Computed values

compound & space group & system & functional & remark & result \\
\hline
a-InGaZnO4 (cooling rate 270 K/ps) & - & 9 O atoms (those within 4 Å of the defect) at an O vacancy (charge +2; the missing O was bonded to 1 In, 1 Ga and 1 Zn; nearest metals Ga at 1.7 Å, Zn at 2.4 Å, In at 2.9 Å, Zn at 3.1 Å and In at 3.6 Å) & DFT (r2SCAN) & not checked against measurements; a learned potential made the glass; the structure isn't a minimum in HSE06; without the cell's charged background, about 0.2 eV higher per unit of positive charge & mean O 1s ΔBE (initial state, same atoms, defective minus defect-free) 0.05 eV \\
211 MAX phase Ti2AlC & - & - & RPBE & not checked against measurements & combined area of the spin-up and spin-down Fermi surfaces 17.7 Å⁻²; Fermi velocity averaged over the Fermi surface 4.86 ×10⁵ m/s; g(E_F), electronic density of states per atom at the Fermi level 0.330 states/(eV atom) \\
the gas-phase dissociative ionization e⁻ + SnMeBr → SnBr⁺ + CH3 + 2 e⁻ & - & - & PBE0-D3(BJ)//ωB97X-D3(BJ) & not checked against measurements & E_th (thermochemical, 0 K) 9.40 eV \\
pair of neutral Mg and Ge atoms in vacuum & - & lowest electronic state found, relative to the separate atoms & scalar-relativistic CCSD(T) & not checked against measurements & interaction energy ΔE_int at 1.1 Å 42.22 eV; interaction energy ΔE_int at 1.2 Å 29.26 eV; interaction energy ΔE_int at 1.3 Å 20.78 eV; interaction energy ΔE_int at 1.4 Å 14.95 eV; interaction energy ΔE_int at 1.5 Å 10.54 eV; interaction energy ΔE_int at 1.6 Å 7.259 eV \\
the (11-24)[1-100] symmetric tilt grain boundary in hcp Ru & - & - & RPBE & the same calculation in r2SCAN missed its lab check & γ_GB 1.826 J/m^2 \\
rock salt-type GaN:Mg,Hf (16.7% Mg, 16.7% Hf, relative to all cations) & - & stress-free, one quasi-random Ga32Mg8Hf8N48 cell & HSE06 on r2SCAN+rVV10 geometries & the same calculation in r2SCAN+rVV10 missed its lab check & relative energy with respect to the wurtzite phase 448.2 meV per formula unit \\
wurtzite zinc monoxide & P63mc, No. 186 & pair made of F replacing O and Sn replacing Zn, charge +1 & DFT (r2SCAN) & such values missed their lab check, which had only other elements & initial-state Zn 2p core-level binding-energy shift relative to the perfect crystal (single atom 2.3 Å from the defect center, lower value of the 2 inequivalent sites at that distance) 0.81 eV; mean Zn 2p BE shift vs. defect-free bulk in the initial-state approximation (2 atoms 2.3 Å from the defect centre, higher-valued of 2 groups at this distance) 0.87 eV; initial-state shift in Zn 2p core-electron binding energy (ΔCEBE) from its perfect-crystal value, for a single atom 3.2 Å from the defect center 0.65 eV; ΔE_B(Zn 2p) relative to the perfect crystal (initial state, mean of 3 atoms 4.0 Å from the defect centre) 0.27 eV \\
Cu2O(100) surface bearing 5.6 bridging OH groups per nm², representing the native oxide of copper & - & reaction Ru(C6H6)(chd) → Ru(C6H6)* + chd (Ru(C6H6)(chd) = (benzene)(1,3-cyclohexadiene)ruthenium), 1.43 nm² cell, gas at 10 Pa & transition-state theory on HSE06-D3(BJ)//r2SCAN+rVV10 & r2SCAN+rVV10 missed its lab check on sticking probabilities; a lower path may exist; from a constrained structure, not a true saddle; with estimated vibrations & log10 of the net rate per site in s⁻¹ at 150 °C, for this reaction in the absence of competing ones -23.2; log10 of the net rate per site in s⁻¹ at 250 °C, for this reaction in the absence of competing ones -19.1; log10 of the net rate per site in s⁻¹ at 350 °C, for this reaction in the absence of competing ones -16.4; log10 of the net rate per site in s⁻¹ at 450 °C, for this reaction in the absence of competing ones -14.3 \\
an extra Ca atom in hydrogenated amorphous silicon nitride (SiN:H) with 20% H & - & charge 0, mean over cells' lowest sites & DD-PBE0 on r2SCAN geometries & not checked against measurements; the glass is a bond-switching model; the guest binds to a flaw of the glass in some cells & solution energy relative to an isolated Ca atom -3.80 eV \\
the Σ57 (227)[1-10] symmetric tilt grain boundary in CsCl-type IrAl & - & - & DFT (r2SCAN) & - & shortest Al-Al contact 2.64 Å; nearest-neighbor Al-Ir distance (shortest) 2.41 Å; shortest Ir-Ir contact 2.59 Å \\
adsorbate-free monoclinic HfO2(-111) & - & band of the Mo-O stretch of O bonded to Hf and Mo (the lower in wavenumber of 2 such; one mode per cell) at the reacting site after the step MoO2Cl2 → MoO2Cl* + Cl*, 1.3 nm² cell & rev-vdW-DF2 & the product may have lower forms & mean internuclear distance r of the bonds taking part in the stretch 1.769 Å \\
α-cristobalite SiO2(101) with 4.9 F per nm² & - & Zr atom (bonded to 4 Cl, and to F of the surface) of intact adsorbed ZrCl4, coverage 0.61 per nm² & r2SCAN on r2SCAN+rVV10 geometries & - & Bader charge on Zr in the ground state 2.35 e; Bader charge of Zr with the core hole (hole charge included) 2.29 e; Bader electrons gained by the adsorbate upon core-hole creation (overestimates the charge transfer) 0.05 \\
amorphous In-Ga-Zn oxide (In:Ga:Zn = 5:1:6) & - & O atom (bonded to 1 Ga and 2 Zn; to 3 Zn without the defect; 3.25 Å from the defect) at interstitial H (charge -1; as a hydroxyl; nearest metals Zn at 2.3 Å, Zn at 2.4 Å, Zn at 2.8 Å, Zn at 2.8 Å and In at 2.8 Å) & LAK on r2SCAN geometries & such values missed their lab check; a learned potential made the glass; it may ionize in a larger cell; metals trap two of the electrons, and in HSE06 such forms are almost never as stable as charge +1; includes a lasting rearrangement of the glass & ¹⁷O quadrupole coupling constant (C_Q) 3.76 MHz \\
tungstenite (tungsten(IV) sulfide) & P63/mmc, No. 194 & pair made of N replacing S and a S vacancy, 2H polytype, at the measured lattice, charge +1 & DFT (r2SCAN) & such values missed their lab check, which had only other elements & ΔE_B(W 4f) relative to the perfect crystal (initial state, mean of 3 atoms 1.9 Å from the defect centre) 0.73 eV; ΔE_B(S 2p) relative to the perfect crystal (initial state, mean of 6 atoms 3.3 Å from the defect centre) 0.51 eV; ΔE_B(S 2p) relative to the perfect crystal (initial state, mean of 6 atoms 3.7 Å from the defect centre) 0.58 eV \\
reaction Co(Cp)* → Co(cyclo[CCHCHCHCH])* + H* on Si-terminated CoSi2(111) precovered with 2.0 Co(Cp) per nm² & - & 1.49 nm² cell & harmonic transition-state theory on RPBE//rev-vdW-DF2 & only an estimate, as no saddle converged & log10 k_fwd (s⁻¹) at 200 °C -8.9; log10 k_fwd (s⁻¹) at 300 °C -5.1; log10 k_fwd (s⁻¹) at 400 °C -2.4; base-10 logarithm of the per-site reverse rate constant in s⁻¹ at 300 °C and unit coverages -0.7 \\
gas-phase reaction HF + Si(NH2)3 → H + SiF(NH2)3 & - & second reactant: a molecular model of a K centre, which is a threefold Si with an unpaired electron; surface modeled: silicon nitride & ωB97X-D3(BJ) & - & 298 K reaction entropy at 1 bar -48.6 J/(mol K); ΔZPVE from reactants to products -12.3 kJ/mol \\